Computed values

| compound | system | theory | remark | result |
|---|---|---|---|---|
| amorphous oxide of In and Ga in the atomic ratio 2:1 | O atom (bonded to 3 In and 1 Ga; 3.27 Å from the defect) at interstitial H (charge -1; as H on metal; nearest metals In at 1.8 Å, In at 2.2 Å, Ga at 2.3 Å, In at 2.6 Å and Ga at 3.5 Å) | DFT (r2SCAN) | such values missed their lab check; a learned potential made the glass; usually not the lowest form at this charge | NQCC C_Q for ¹⁷O 2.26 MHz; asymmetry parameter of the nuclear quadrupole interaction 0.66 |
| bare W(110) surface | reaction [C2H5O]* + HfCl4 → Cl* + [C2H5O]HfCl3 at a full inhibitor layer of ethanol (bound by EtOH → C2H5O* + ½ H2; 6.7 per nm²), less one molecule per cell,, 1.48 nm² of surface per supercell | r²SCAN+rVV10 | not checked against measurements; the reference layer relaxed to a lower form; the separated products may be too high | energy of the separated products relative to the separated reactants -0.55 eV |
| 4H-SiC | Zr interstitial migration, path: the lowest for long-range travel within one plane, charge 0 | DFT (r2SCAN) | a change of spin could lower the barrier; the supercell may bias an open shell's anisotropy; not checked against measurements | biaxial strain sensitivity of the activation energy for migration, (001) plane, tension positive -89 meV/%; lowest (signed) strain coefficient of the migration energy among orientations, under uniaxial tension along [100] -62 meV/%; maximum strain derivative of the migration barrier over orientations, uniaxial stress along [100] (tensile strain positive) -22 meV/% |
| L12 Al₃Zr | - | DFT (r2SCAN) | not checked against measurements | squared Drude plasma energy 46.4 eV² |